Relaxed structures from a DFT study of Gd in place of Hf paired with a vacancy of O at the 180° domain wall on (100) in polar orthorhombic (Pca21) Hf0.5Zr0.5O2

They can include metastable forms and reference structures, such as a clean host or a free molecule. Learned potentials proposed many of the starting structures, and made any amorphous part.

The defect with the wall at one place (GdHf31O127Zr32, charge +1), relaxed in r2SCAN+rVV10:
191
Lattice="5.0629 5.039 0 -5.0629 5.039 0 -0.0854 -0.0874 41.9046" pbc="T T T"
Hf -4.947 4.943 0.183
Hf 0.116 4.939 0.184
O -2.828 5.788 0.582
O 2.239 5.785 0.582
O -1.221 3.44 1.254
O -1.221 8.478 1.252
O 1.294 3.599 1.364
O 1.294 8.638 1.362
O -0.473 0.811 1.92
O -0.475 5.852 1.917
Zr -2.418 4.915 2.461
Zr 2.646 4.915 2.462
Hf 0.071 2.577 2.792
Hf 0.071 7.617 2.791
O -3.103 6.665 3.222
O 1.96 6.665 3.222
O -1.17 3.953 3.854
O 3.893 3.953 3.854
O -3.723 3.939 3.99
O 1.34 3.939 3.99
O -0.599 1.575 4.51
O -0.598 6.614 4.509
Zr -2.457 2.568 5.069
Zr -2.457 7.607 5.069
Hf 0.074 4.908 5.405
Hf 0.074 9.947 5.405
O -3.148 5.882 5.873
O 1.915 5.882 5.872
O -1.189 3.538 6.456
O -1.188 8.577 6.456
O 1.327 3.542 6.617
O 1.327 8.58 6.616
O -0.615 0.871 7.132
O -0.615 5.91 7.132
Zr -2.469 4.917 7.687
Zr 2.594 4.918 7.687
Hf 0.058 2.574 8.021
Hf 0.058 7.613 8.021
O -3.165 6.639 8.503
O 1.898 6.639 8.503
O -1.202 3.942 9.075
O 3.861 3.942 9.075
O -3.75 3.945 9.236
O 1.312 3.945 9.236
O -0.627 1.574 9.761
O -0.627 6.613 9.761
Zr -2.485 2.566 10.303
Zr 2.578 2.566 10.303
Hf 0.047 4.908 10.638
Hf 0.047 9.947 10.638
O -3.172 5.878 11.124
O 1.891 5.878 11.124
O -1.216 3.544 11.697
O -1.216 8.583 11.697
O 1.298 3.533 11.847
O 1.298 8.572 11.847
O -0.624 0.86 12.403
O -0.624 5.899 12.403
Zr -2.497 4.915 12.918
Zr 2.567 4.915 12.918
Hf 0.038 2.579 13.254
Hf 0.038 7.617 13.254
O -3.154 6.669 13.725
O 1.909 6.669 13.725
O -1.239 3.922 14.324
O 3.824 3.922 14.324
O -3.788 3.973 14.436
O 1.275 3.972 14.437
O -0.546 1.622 15.078
O -0.546 6.66 15.079
Zr -2.52 2.561 15.524
Zr 2.542 2.561 15.524
Hf 0.052 4.892 15.851
Hf 0.051 9.931 15.851
O -2.903 5.744 16.238
O 2.162 5.743 16.238
O 1.176 3.336 17.004
O -1.342 3.667 16.995
O 1.176 8.374 17
O -1.341 8.705 16.994
O 0.155 0.733 17.725
O 0.157 5.77 17.726
Zr -2.741 4.909 18.131
Zr 2.321 4.909 18.132
Hf -0.183 2.574 18.455
Hf -0.182 7.612 18.454
O -2.152 6.706 18.877
O 2.909 6.707 18.875
O -3.98 3.983 19.553
O 1.083 3.985 19.562
O -1.435 3.938 19.68
O 3.627 3.938 19.674
O 0.449 1.623 20.236
O 0.447 6.66 20.239
Zr 2.337 2.583 20.727
Zr 2.335 7.622 20.727
Hf -0.186 4.92 21.066
Hf 4.877 4.92 21.06
O -2.046 5.886 21.555
O 3.014 5.883 21.552
O 1.069 8.594 22.136
O 1.072 3.553 22.162
O -1.446 3.552 22.31
O -1.446 8.581 22.295
O 0.481 0.887 22.834
O 0.488 5.912 22.845
Zr -2.727 4.927 23.34
Zr 2.348 4.931 23.339
Hf -0.182 2.6 23.686
Hf -0.187 7.623 23.679
O -2.028 6.64 24.212
O 3.041 6.654 24.196
O -4.004 3.946 24.718
O 1.076 3.966 24.797
O -1.45 3.973 24.948
O 3.614 3.977 24.885
O 0.508 1.601 25.462
O 0.462 6.634 25.511
Zr 2.363 2.576 25.951
Zr 2.341 7.633 25.954
Hf -0.17 4.882 26.347
Hf 4.851 4.954 26.265
O -1.962 5.955 26.944
O 3.036 5.962 26.855
O 1.114 8.706 27.278
O 3.552 3.637 27.424
O 1.074 3.426 27.451
O -1.453 3.543 27.592
O 0.535 5.716 28.143
O 0.397 0.806 28.174
Zr -2.763 4.888 28.621
Zr 2.363 4.926 28.604
Gd -0.258 7.602 28.775
Hf -0.181 2.583 28.948
O 2.901 6.669 29.527
O -2.164 6.576 29.572
O 1.069 4.034 30.142
O -1.414 3.951 30.213
O 3.584 3.956 30.235
O 1.102 8.833 30.151
O 0.427 1.629 30.765
Zr -2.565 2.629 31.329
Zr 2.355 2.559 31.275
Hf 4.908 4.888 31.581
Hf -0.178 4.727 31.713
O -1.914 5.886 32.122
O 3.089 5.893 32.109
O 1.15 8.584 32.674
O -1.363 3.524 32.849
O 1.12 3.503 32.758
O -1.385 8.589 32.823
O 0.621 6.034 33.069
O 0.554 0.854 33.352
Zr 2.435 4.921 33.898
Zr -2.686 4.952 33.935
Hf -0.112 7.633 34.224
Hf -0.097 2.533 34.309
O -1.944 6.649 34.713
O 3.115 6.637 34.724
O -3.928 3.94 35.295
O 1.143 3.962 35.292
O -1.378 3.941 35.44
O 3.7 3.952 35.429
O 0.576 6.575 35.885
O 0.593 1.561 35.984
Zr -2.65 2.569 36.533
Zr 2.435 2.587 36.542
Hf -0.114 4.91 36.869
Hf -0.114 9.943 36.886
O -1.957 5.886 37.331
O 3.103 5.877 37.332
O 1.144 3.545 37.909
O 1.14 8.576 37.904
O -1.378 3.53 38.035
O -1.375 8.571 38.039
O 0.52 0.843 38.629
O 0.528 5.9 38.6
Zr -2.624 4.91 39.151
Zr 2.436 4.912 39.153
Hf -0.15 2.577 39.482
Hf -0.147 7.615 39.488
O -2.104 6.715 39.916
O 2.954 6.718 39.914
O -3.845 3.857 40.536
O 1.216 3.858 40.534
O -1.3 4.074 40.633
O 3.762 4.072 40.634
O 0.178 1.666 41.274
O 0.189 6.696 41.269
Zr -2.637 2.524 41.764
Zr 2.422 2.526 41.764

The defect with the wall at one place (GdHf31O127Zr32, charge +1), relaxed in r2SCAN+rVV10:
191
Lattice="5.0629 5.039 0 -5.0629 5.039 0 -0.0854 -0.0874 41.9046" pbc="T T T"
Hf -4.942 4.939 0.138
Hf 0.121 4.939 0.138
O -2.808 5.788 0.571
O 2.255 5.789 0.571
O -1.214 3.433 1.241
O -1.213 8.472 1.238
O 1.304 3.599 1.349
O 1.304 8.637 1.348
O -0.454 0.804 1.911
O -0.454 5.842 1.912
Zr -2.399 4.911 2.414
Zr 2.664 4.912 2.414
Hf 0.089 2.575 2.747
Hf 0.089 7.614 2.745
O -3.081 6.661 3.216
O 1.981 6.661 3.218
O -1.147 3.949 3.841
O 3.916 3.947 3.832
O -3.698 3.941 3.973
O 1.364 3.94 3.98
O -0.572 1.576 4.503
O -0.569 6.614 4.505
Zr -2.429 2.565 5.02
Zr -2.427 7.604 5.02
Hf 0.103 4.905 5.364
Hf 0.103 9.943 5.358
O -3.116 5.88 5.869
O 1.943 5.884 5.871
O -1.153 8.582 6.425
O -1.155 3.541 6.451
O 1.363 3.537 6.609
O 1.362 8.566 6.594
O -0.575 0.879 7.126
O -0.581 5.904 7.137
Zr -2.434 4.919 7.637
Zr 2.641 4.915 7.638
Hf 0.097 2.585 7.983
Hf 0.103 7.608 7.977
O -3.132 6.637 8.501
O 1.938 6.623 8.517
O 3.921 3.932 9.012
O -1.159 3.951 9.092
O -3.698 3.963 9.185
O 1.366 3.96 9.247
O -0.597 1.586 9.757
O -0.551 6.62 9.806
Zr -2.447 2.565 10.25
Zr -2.425 7.621 10.253
Hf -4.935 4.942 10.563
Hf 0.087 4.871 10.646
O 1.875 5.946 11.245
O -3.124 5.953 11.156
O -1.197 8.697 11.575
O -1.156 3.417 11.749
O -3.635 3.627 11.724
O 1.37 3.534 11.892
O -0.623 5.71 12.438
O -0.483 0.798 12.472
Zr -2.448 4.919 12.903
Zr 2.68 4.881 12.92
Gd 0.175 7.593 13.074
Hf 0.097 2.575 13.246
O -2.986 6.66 13.828
O 2.08 6.568 13.871
O -1.152 4.028 14.439
O -1.186 8.824 14.449
O -3.669 3.949 14.535
O 1.33 3.944 14.513
O -0.515 1.622 15.062
Zr -2.439 2.553 15.574
Zr 2.48 2.623 15.629
Hf 0.069 9.922 15.879
Hf 0.093 4.722 16.01
O -3.181 5.89 16.41
O 1.823 5.885 16.422
O -1.238 8.583 16.973
O -1.206 3.5 17.055
O 1.299 8.587 17.125
O 1.278 3.522 17.15
O -0.715 6.035 17.359
O -0.646 0.853 17.646
Zr -2.522 4.92 18.198
Zr 2.599 4.951 18.235
Hf 0.022 7.629 18.52
Hf 0.007 2.53 18.606
O -3.21 6.63 19.025
O 1.849 6.642 19.014
O 3.842 3.936 19.593
O -1.23 3.959 19.589
O -3.787 3.944 19.734
O 1.292 3.933 19.747
O -0.675 6.565 20.171
O -0.694 1.553 20.27
Zr -2.526 2.584 20.845
Zr 2.562 2.564 20.835
Hf 0.026 4.908 21.164
Hf 0.026 9.943 21.181
O -3.204 5.884 21.633
O 1.856 5.893 21.633
O -1.23 3.538 22.203
O -1.225 8.571 22.2
O 1.287 3.544 22.363
O 1.284 8.585 22.366
O -0.653 0.871 22.89
O -0.662 5.928 22.861
Zr -2.504 4.921 23.459
Zr 2.556 4.918 23.456
Hf 0.032 2.573 23.79
Hf 0.03 7.611 23.796
O -3.184 6.649 24.25
O 1.875 6.646 24.251
O -1.224 3.948 24.822
O 3.836 3.945 24.824
O -3.775 3.948 24.977
O 1.287 3.949 24.977
O -0.631 1.586 25.528
O -0.635 6.619 25.522
Zr -2.498 2.576 26.075
Zr 2.562 2.577 26.075
Hf -5.022 4.914 26.408
Hf 0.041 4.912 26.409
O -3.148 5.857 26.85
O 1.915 5.858 26.851
O -1.231 3.565 27.45
O -1.231 8.603 27.449
O 1.283 3.521 27.569
O 1.283 8.56 27.569
O -0.533 0.831 28.206
O -0.533 5.871 28.204
Zr -2.507 4.928 28.681
Zr 2.557 4.928 28.682
Hf 0.072 2.596 29.007
Hf 0.072 7.636 29.007
O -2.885 6.786 29.364
O 2.179 6.786 29.364
O -1.319 3.822 30.12
O 3.744 3.821 30.12
O -3.866 4.151 30.136
O 1.197 4.151 30.135
O 0.177 1.716 30.856
O 0.177 6.755 30.855
Zr -2.708 2.576 31.288
Zr 2.355 2.576 31.288
Hf -0.154 4.913 31.611
Hf 4.909 4.913 31.611
O -2.124 5.815 31.997
O 2.939 5.814 31.997
O 1.117 3.5 32.692
O 1.117 8.539 32.692
O -1.4 3.549 32.802
O -1.4 8.587 32.802
O 0.482 0.824 33.365
O 0.482 5.863 33.365
Zr -2.687 4.901 33.883
Zr 2.376 4.901 33.883
Hf -0.147 2.567 34.218
Hf -0.147 7.605 34.218
O -2.011 6.644 34.671
O 3.051 6.644 34.671
O -3.947 3.937 35.284
O 1.116 3.937 35.284
O -1.4 3.937 35.424
O 3.663 3.937 35.424
O 0.523 1.575 35.968
O 0.524 6.614 35.968
Zr -2.672 2.56 36.494
Zr 2.391 2.56 36.494
Hf -0.132 4.897 36.835
Hf -0.132 9.936 36.835
O -1.989 5.864 37.311
O 3.074 5.864 37.311
O 1.131 3.537 37.9
O 1.131 8.576 37.9
O -1.391 3.515 38.023
O -1.391 8.553 38.023
O 0.506 0.832 38.615
O 0.505 5.871 38.615
Zr -2.635 4.901 39.105
Zr 2.428 4.901 39.105
Hf -0.151 2.57 39.441
Hf -0.151 7.609 39.441
O -2.108 6.705 39.901
O 2.955 6.705 39.901
O -3.849 3.853 40.524
O 1.214 3.854 40.524
O -1.306 4.063 40.622
O 3.757 4.063 40.621
O 0.189 1.662 41.261
O 0.189 6.7 41.261
Zr -2.631 2.526 41.716
Zr 2.431 2.526 41.716

The defect with the wall at one place (GdHf31O127Zr32, charge +1), relaxed in r2SCAN+rVV10:
191
Lattice="5.0629 5.039 0 -5.0629 5.039 0 -0.0854 -0.0874 41.9046" pbc="T T T"
Hf -4.957 4.945 0.169
Hf 0.106 4.945 0.168
O -2.834 5.79 0.578
O 2.23 5.79 0.578
O -1.233 3.441 1.249
O -1.232 8.48 1.249
O 1.283 3.603 1.359
O 1.283 8.642 1.359
O -0.482 0.812 1.917
O -0.482 5.851 1.916
Zr -2.426 4.917 2.446
Zr 2.637 4.917 2.446
Hf 0.061 2.58 2.776
Hf 0.061 7.619 2.776
O -3.113 6.667 3.22
O 1.95 6.667 3.22
O -1.18 3.954 3.849
O 3.883 3.954 3.849
O -3.732 3.942 3.986
O 1.331 3.942 3.986
O -0.608 1.579 4.507
O -0.608 6.618 4.507
Zr -2.467 2.569 5.052
Zr -2.467 7.608 5.052
Hf 0.063 4.909 5.39
Hf 0.063 9.948 5.39
O -3.159 5.885 5.871
O 1.904 5.885 5.871
O -1.199 3.541 6.451
O -1.199 8.58 6.451
O 1.317 3.542 6.612
O 1.317 8.581 6.611
O -0.625 0.872 7.13
O -0.625 5.911 7.13
Zr -2.479 4.92 7.671
Zr 2.584 4.921 7.671
Hf 0.047 2.578 8.006
Hf 0.047 7.616 8.006
O -3.176 6.641 8.501
O 1.887 6.641 8.502
O -1.213 3.943 9.07
O 3.85 3.943 9.07
O -3.761 3.95 9.23
O 1.302 3.949 9.231
O -0.637 1.578 9.759
O -0.637 6.617 9.759
Zr -2.495 2.568 10.287
Zr 2.568 2.567 10.287
Hf 0.037 4.91 10.624
Hf 0.037 9.948 10.623
O -3.183 5.881 11.123
O 1.881 5.881 11.123
O -1.227 3.547 11.693
O -1.227 8.586 11.692
O 1.288 3.535 11.843
O 1.287 8.572 11.84
O -0.635 0.861 12.401
O -0.634 5.9 12.402
Zr -2.507 4.918 12.903
Zr 2.556 4.918 12.902
Hf 0.028 2.582 13.24
Hf 0.027 7.622 13.238
O -3.162 6.673 13.721
O 1.896 6.671 13.723
O -1.248 3.926 14.323
O 3.813 3.922 14.32
O -3.799 3.98 14.427
O 1.265 3.974 14.435
O -0.555 1.627 15.073
O -0.557 6.661 15.081
Zr -2.529 2.563 15.505
Zr 2.532 2.561 15.512
Hf 0.046 4.896 15.839
Hf 0.032 9.931 15.837
O -2.92 5.748 16.238
O 2.163 5.741 16.229
O 1.169 3.337 17.012
O -1.349 3.674 16.996
O 1.165 8.373 16.982
O -1.349 8.693 16.989
O 0.13 0.746 17.718
O 0.172 5.764 17.734
Zr -2.76 4.9 18.112
Zr 2.31 4.912 18.118
Hf -0.196 2.586 18.446
Hf -0.189 7.607 18.443
O -2.154 6.685 18.888
O 2.891 6.716 18.87
O -4.006 3.976 19.508
O 1.079 3.992 19.59
O 3.614 3.952 19.632
O -1.449 3.951 19.695
O 0.446 1.633 20.241
O 0.401 6.667 20.295
Zr 2.343 2.574 20.702
Zr 2.322 7.637 20.709
Hf 4.839 4.946 21.017
Hf -0.183 4.879 21.101
O 2.994 5.942 21.575
O -2.004 5.933 21.668
O 1.104 8.701 22.043
O 1.069 3.421 22.215
O 3.543 3.632 22.174
O -1.462 3.536 22.34
O 0.367 0.798 22.929
O 0.508 5.706 22.904
Zr -2.775 4.886 23.37
Zr 2.349 4.923 23.352
Gd -0.266 7.603 23.53
Hf -0.187 2.583 23.698
O -2.191 6.585 24.306
O 2.879 6.67 24.272
O 1.063 4.035 24.896
O 1.094 8.836 24.905
O -1.422 3.952 24.961
O 3.576 3.956 24.985
O 0.414 1.632 25.517
Zr 2.346 2.558 26.024
Zr -2.571 2.628 26.077
Hf 4.902 4.888 26.331
Hf -0.183 4.726 26.462
O -1.914 5.89 26.865
O 3.086 5.895 26.861
O 1.147 8.583 27.424
O 1.117 3.502 27.508
O -1.368 3.525 27.6
O -1.39 8.591 27.575
O 0.62 6.034 27.815
O 0.556 0.854 28.097
Zr 2.43 4.923 28.649
Zr -2.69 4.952 28.685
Hf -0.113 7.631 28.971
Hf -0.097 2.533 29.057
O -1.94 6.644 29.463
O 3.121 6.632 29.477
O -3.931 3.938 30.043
O 1.14 3.96 30.04
O -1.382 3.934 30.198
O 3.697 3.945 30.186
O 0.586 6.567 30.62
O 0.605 1.553 30.719
Zr -2.651 2.565 31.286
Zr 2.436 2.585 31.296
Hf -0.115 4.91 31.615
Hf -0.116 9.945 31.631
O -1.943 5.896 32.084
O 3.117 5.886 32.085
O 1.135 8.572 32.65
O 1.14 3.539 32.654
O -1.377 3.546 32.816
O -1.374 8.586 32.819
O 0.569 0.874 33.336
O 0.578 5.931 33.307
Zr -2.645 4.917 33.908
Zr 2.415 4.921 33.91
Hf -0.12 2.573 34.24
Hf -0.118 7.61 34.246
O -1.956 6.64 34.706
O 3.103 6.644 34.706
O -3.925 3.944 35.274
O 1.135 3.947 35.272
O -1.378 3.946 35.435
O 3.684 3.946 35.435
O 0.557 1.575 35.964
O 0.56 6.608 35.958
Zr -2.652 2.574 36.525
Zr 2.409 2.573 36.525
Hf -0.122 4.912 36.863
Hf -0.122 9.953 36.862
O -1.973 5.879 37.326
O 3.09 5.878 37.326
O 1.135 3.549 37.901
O 1.135 8.587 37.9
O -1.386 3.53 38.034
O -1.386 8.569 38.034
O 0.511 0.849 38.62
O 0.511 5.888 38.619
Zr -2.635 4.911 39.138
Zr 2.428 4.91 39.138
Hf -0.158 2.578 39.471
Hf -0.157 7.618 39.47
O -2.115 6.717 39.911
O 2.947 6.718 39.91
O -3.857 3.86 40.531
O 1.206 3.859 40.531
O -1.312 4.074 40.631
O 3.751 4.074 40.631
O 0.172 1.667 41.27
O 0.175 6.706 41.27
Zr -2.648 2.529 41.748
Zr 2.414 2.529 41.748

The defect with the wall at one place (GdHf31O127Zr32, charge +1), relaxed in r2SCAN+rVV10:
191
Lattice="5.0629 5.039 0 -5.0629 5.039 0 -0.0854 -0.0874 41.9046" pbc="T T T"
Hf -4.955 4.945 0.169
Hf 0.108 4.945 0.169
O -2.83 5.79 0.579
O 2.231 5.791 0.579
O -1.231 3.441 1.249
O -1.231 8.48 1.25
O 1.285 3.603 1.359
O 1.285 8.643 1.359
O -0.48 0.813 1.916
O -0.48 5.852 1.917
Zr -2.424 4.918 2.447
Zr 2.639 4.918 2.446
Hf 0.063 2.581 2.776
Hf 0.063 7.62 2.777
O -3.11 6.668 3.221
O 1.953 6.668 3.22
O -1.177 3.956 3.849
O 3.886 3.956 3.849
O -3.729 3.943 3.986
O 1.334 3.943 3.986
O -0.605 1.58 4.507
O -0.605 6.619 4.507
Zr -2.463 2.571 5.053
Zr -2.463 7.611 5.053
Hf 0.067 4.911 5.39
Hf 0.067 9.95 5.39
O -3.156 5.888 5.872
O 1.907 5.888 5.872
O -1.194 3.544 6.45
O -1.195 8.583 6.451
O 1.322 3.546 6.613
O 1.322 8.584 6.613
O -0.622 0.875 7.129
O -0.622 5.914 7.129
Zr -2.474 4.924 7.671
Zr 2.589 4.924 7.672
Hf 0.052 2.58 8.005
Hf 0.052 7.619 8.005
O -3.174 6.642 8.504
O 1.889 6.642 8.503
O -1.207 3.946 9.069
O 3.856 3.946 9.069
O -3.755 3.951 9.234
O 1.308 3.95 9.236
O -0.638 1.579 9.753
O -0.638 6.618 9.753
Zr -2.488 2.572 10.289
Zr 2.574 2.571 10.289
Hf 0.04 4.915 10.624
Hf 0.039 9.954 10.623
O -3.187 5.892 11.129
O 1.877 5.892 11.128
O -1.22 3.552 11.692
O -1.221 8.592 11.69
O 1.295 3.544 11.856
O 1.295 8.582 11.852
O -0.646 0.878 12.383
O -0.645 5.917 12.383
Zr -2.503 4.927 12.905
Zr 2.561 4.928 12.905
Hf 0.029 2.584 13.243
Hf 0.028 7.625 13.24
O -3.188 6.654 13.748
O 1.87 6.653 13.747
O -1.233 3.948 14.317
O 3.829 3.946 14.314
O -3.784 3.966 14.461
O 1.281 3.959 14.469
O -0.642 1.595 15.025
O -0.643 6.634 15.027
Zr -2.515 2.578 15.518
Zr 2.552 2.579 15.522
Hf 0.023 4.916 15.858
Hf 0.017 9.95 15.858
O -3.179 5.868 16.348
O 1.897 5.86 16.341
O -1.253 3.571 16.947
O -1.254 8.615 16.942
O 1.255 8.55 17.042
O 1.262 3.525 17.068
O -0.575 0.85 17.707
O -0.553 5.867 17.704
Zr -2.537 4.929 18.116
Zr 2.522 4.942 18.132
Hf 0.04 2.611 18.459
Hf 0.03 7.641 18.466
O -2.904 6.783 18.86
O 2.109 6.791 18.861
O -1.353 3.838 19.625
O 3.709 3.845 19.587
O -3.912 4.178 19.577
O 1.171 4.162 19.661
O 0.157 1.752 20.361
O 0.11 6.766 20.404
Zr 2.313 2.578 20.735
Zr 2.314 7.658 20.724
Hf 4.849 4.95 21.032
Hf -0.186 4.894 21.107
O 2.874 5.899 21.525
O -2.138 5.863 21.608
O 1.112 8.666 22.074
O 3.55 3.645 22.171
O 1.088 3.396 22.251
O -1.448 3.537 22.335
O 0.447 5.666 22.936
O 0.319 0.762 22.951
Zr -2.78 4.866 23.379
Zr 2.333 4.915 23.352
Gd -0.268 7.601 23.532
Hf -0.19 2.572 23.699
O -2.226 6.594 24.276
O 2.848 6.673 24.258
O 1.06 4.028 24.908
O 1.087 8.832 24.915
O -1.426 3.944 24.958
O 3.57 3.947 24.984
O 0.395 1.63 25.525
Zr 2.337 2.553 26.019
Zr -2.576 2.622 26.076
Hf 4.893 4.879 26.334
Hf -0.186 4.717 26.464
O -1.922 5.882 26.853
O 3.071 5.885 26.856
O 1.142 8.573 27.428
O 1.113 3.492 27.512
O -1.374 3.519 27.601
O -1.395 8.585 27.575
O 0.608 6.022 27.823
O 0.547 0.844 28.099
Zr 2.424 4.916 28.65
Zr -2.696 4.946 28.684
Hf -0.118 7.626 28.972
Hf -0.102 2.526 29.058
O -1.947 6.638 29.461
O 3.115 6.626 29.476
O -3.934 3.935 30.044
O 1.135 3.956 30.043
O -1.385 3.93 30.198
O 3.693 3.939 30.187
O 0.581 6.565 30.623
O 0.6 1.55 30.721
Zr -2.655 2.561 31.287
Zr 2.432 2.581 31.297
Hf -0.119 4.906 31.616
Hf -0.119 9.94 31.633
O -1.946 5.892 32.084
O 3.114 5.882 32.086
O 1.138 3.536 32.655
O 1.132 8.568 32.651
O -1.38 3.542 32.816
O -1.376 8.583 32.82
O 0.566 0.87 33.336
O 0.574 5.927 33.307
Zr -2.647 4.915 33.908
Zr 2.413 4.918 33.911
Hf -0.122 2.57 34.241
Hf -0.12 7.607 34.247
O -1.957 6.638 34.706
O 3.102 6.641 34.706
O -3.926 3.942 35.275
O 1.134 3.945 35.273
O -1.379 3.945 35.435
O 3.684 3.944 35.436
O 0.556 1.574 35.965
O 0.56 6.607 35.959
Zr -2.652 2.573 36.526
Zr 2.409 2.572 36.526
Hf -0.122 4.911 36.864
Hf -0.122 9.952 36.863
O -1.972 5.878 37.326
O 3.091 5.877 37.327
O 1.136 3.548 37.902
O 1.135 8.586 37.9
O -1.385 3.529 38.035
O -1.386 8.568 38.035
O 0.511 0.848 38.62
O 0.512 5.888 38.619
Zr -2.634 4.91 39.138
Zr 2.43 4.911 39.139
Hf -0.155 2.579 39.471
Hf -0.156 7.617 39.471
O -2.114 6.717 39.911
O 2.95 6.717 39.912
O -3.855 3.86 40.531
O 1.208 3.861 40.531
O -1.31 4.074 40.631
O 3.753 4.074 40.631
O 0.18 1.668 41.27
O 0.176 6.707 41.27
Zr -2.648 2.529 41.749
Zr 2.415 2.528 41.749

The defect with the wall at one place (GdHf31O127Zr32, charge +1), relaxed in r2SCAN+rVV10:
191
Lattice="5.0629 5.039 0 -5.0629 5.039 0 -0.0854 -0.0874 41.9046" pbc="T T T"
Hf -4.941 4.925 0.17
Hf 0.122 4.925 0.17
O -2.817 5.77 0.578
O 2.246 5.77 0.578
O -1.219 3.422 1.25
O -1.219 8.461 1.25
O 1.297 3.584 1.36
O 1.297 8.622 1.36
O -0.468 0.793 1.917
O -0.468 5.833 1.917
Zr -2.415 4.9 2.447
Zr 2.648 4.9 2.447
Hf 0.071 2.562 2.777
Hf 0.071 7.601 2.777
O -3.103 6.649 3.221
O 1.96 6.649 3.221
O -1.171 3.937 3.85
O 3.892 3.937 3.849
O -3.724 3.925 3.988
O 1.339 3.925 3.988
O -0.602 1.562 4.507
O -0.602 6.601 4.507
Zr -2.46 2.553 5.053
Zr -2.46 7.592 5.053
Hf 0.068 4.893 5.391
Hf 0.068 9.932 5.391
O -3.158 5.872 5.873
O 1.905 5.872 5.873
O -1.196 3.528 6.451
O -1.196 8.566 6.451
O 1.32 3.529 6.616
O 1.32 8.568 6.616
O -0.627 0.859 7.128
O -0.627 5.898 7.128
Zr -2.479 4.909 7.673
Zr 2.584 4.909 7.673
Hf 0.045 2.564 8.006
Hf 0.045 7.603 8.006
O -3.185 6.623 8.506
O 1.878 6.624 8.506
O -1.216 3.929 9.069
O 3.847 3.929 9.068
O -3.764 3.933 9.24
O 1.299 3.933 9.241
O -0.653 1.562 9.75
O -0.653 6.601 9.75
Zr -2.5 2.555 10.291
Zr 2.563 2.554 10.291
Hf 0.025 4.899 10.624
Hf 0.025 9.938 10.623
O -3.209 5.881 11.133
O 1.853 5.882 11.133
O -1.237 3.539 11.691
O -1.237 8.578 11.689
O 1.279 3.533 11.865
O 1.279 8.571 11.865
O -0.675 0.868 12.374
O -0.675 5.906 12.375
Zr -2.522 4.915 12.91
Zr 2.541 4.915 12.909
Hf 0.003 2.57 13.243
Hf 0.003 7.607 13.242
O -3.231 6.628 13.758
O 1.832 6.626 13.76
O -1.258 3.931 14.316
O 3.805 3.929 14.308
O -3.806 3.94 14.486
O 1.256 3.941 14.491
O -0.699 1.565 14.998
O -0.696 6.604 15.003
Zr -2.543 2.558 15.527
Zr 2.521 2.559 15.528
Hf -0.017 4.903 15.865
Hf -0.018 9.942 15.858
O -3.25 5.883 16.381
O 1.808 5.889 16.388
O -1.281 3.548 16.942
O -1.278 8.589 16.923
O 1.235 3.533 17.116
O 1.234 8.563 17.106
O -0.713 0.882 17.626
O -0.718 5.909 17.642
Zr -2.569 4.921 18.141
Zr 2.505 4.918 18.145
Hf -0.039 2.582 18.488
Hf -0.031 7.608 18.483
O -3.27 6.638 19.006
O 1.79 6.621 19.032
O 3.778 3.922 19.517
O -1.302 3.944 19.574
O -3.85 3.974 19.697
O 1.226 3.971 19.739
O -0.735 1.574 20.272
O -0.704 6.627 20.338
Zr -2.595 2.583 20.764
Zr 2.487 2.581 20.752
Hf -0.058 4.871 21.14
Hf -0.024 9.964 21.081
O -3.297 5.937 21.666
O 1.737 5.973 21.776
O 3.688 3.694 22.091
O -1.299 3.44 22.191
O 1.233 3.539 22.313
O 1.253 8.637 22.251
O -0.644 5.609 23.024
O -0.72 0.823 23.077
Zr -2.552 4.878 23.395
Zr 2.447 4.926 23.422
Gd -0.094 7.616 23.623
Hf 0.094 2.54 23.693
O -2.839 6.798 24.09
O 1.703 6.523 24.599
O -1.336 3.644 24.863
O 1.148 4.061 24.907
O 3.667 3.828 25.016
O -3.837 4.13 24.95
O 0.273 1.702 25.624
Zr 2.315 2.534 26.03
Zr -2.618 2.589 26.096
Hf -0.108 4.717 26.395
Hf -0.12 9.939 26.354
O -1.793 5.885 26.591
O 3.116 5.873 26.87
O 1.175 8.537 27.437
O 1.163 3.488 27.5
O -1.32 3.576 27.608
O -1.349 8.586 27.607
O 0.634 5.972 27.851
O 0.681 0.857 28.078
Zr 2.461 4.898 28.647
Zr -2.636 4.894 28.692
Hf -0.062 2.522 29.034
Hf -0.079 7.591 28.965
O -1.895 6.597 29.414
O 3.171 6.609 29.468
O -3.881 3.919 30.029
O 1.173 3.929 30.036
O -1.341 3.901 30.214
O 3.733 3.899 30.202
O 0.627 6.548 30.634
O 0.639 1.527 30.705
Zr -2.611 2.536 31.289
Zr 2.463 2.555 31.29
Hf -0.076 4.885 31.615
Hf -0.081 9.921 31.626
O -1.907 5.871 32.073
O 3.155 5.86 32.085
O 1.178 3.512 32.649
O 1.17 8.55 32.643
O -1.341 3.524 32.822
O -1.341 8.562 32.824
O 0.604 0.852 33.331
O 0.612 5.904 33.311
Zr -2.613 4.893 33.906
Zr 2.449 4.893 33.912
Hf -0.089 2.547 34.24
Hf -0.087 7.585 34.242
O -1.925 6.615 34.704
O 3.136 6.617 34.707
O -3.896 3.92 35.27
O 1.165 3.921 35.27
O -1.349 3.921 35.437
O 3.714 3.92 35.438
O 0.587 1.55 35.965
O 0.589 6.585 35.96
Zr 2.436 2.55 36.525
Zr -2.625 2.551 36.525
Hf -0.096 4.89 36.863
Hf -0.096 9.93 36.862
O -1.946 5.856 37.327
O 3.117 5.856 37.327
O 1.16 3.526 37.9
O 1.159 8.565 37.899
O -1.362 3.509 38.036
O -1.362 8.548 38.036
O 0.534 0.827 38.622
O 0.534 5.867 38.621
Zr -2.613 4.889 39.138
Zr 2.45 4.889 39.138
Hf -0.136 2.557 39.471
Hf -0.136 7.596 39.471
O -2.095 6.697 39.912
O 2.968 6.697 39.912
O -3.838 3.84 40.531
O 1.225 3.84 40.531
O -1.294 4.053 40.632
O 3.769 4.053 40.632
O 0.193 1.648 41.272
O 0.193 6.687 41.271
Zr -2.633 2.509 41.748
Zr 2.43 2.509 41.748
